Task: estimate the optB86b-vdW result for Ti6Fe5Al [Immm].
Answer: computed band gap Eg 0.00 eV